Simulation summary

When the first intermediate in the aqueous cleavage of the Ge-Ge bond of GeH(GeH3)(OH)-GeH3 (a cluster model of germanium) by F⁻ with NH4⁺ (3 further explicit waters, etchant at 1 mol/L, its parts already together, direct path with no adduct; at this point: with the bond broken and a new group on the center) is calculated with B3LYP-D4/C-PCM, the internuclear distance of the scissile Ge–Ge bond to the leaving group is 4.251 Å, the length of the new Ge-F bond is 1.828 Å and the ∠(new bond, bond to LG) is 95 °.
When the intermediate in the aqueous oxidation of the Ge-Ge bond of Ge(OH)2F-GeH3 (a cluster model of germanium) by HO2⁻ (3 further explicit waters, etchant at 1 mol/L, multistep oxidation; at this point: adduct) is calculated with B3LYP-D4/C-PCM, the internuclear distance of the scissile Ge–Ge bond to the leaving group is 2.440 Å.